formula & symmetry & system & theory & result \\
\hline
CaLaIn$_{4}$ intermetallic & Imm2 & under uniaxial strain of -3% in the [100] direction, other dimensions fixed & rVV10 & calculated band gap 0.00 eV \\
tungsten ruthenium nitride (W$_{3}$RuN$_{4}$) & P-3m1 & - & r2SCAN & formation energy -0.12 eV/atom \\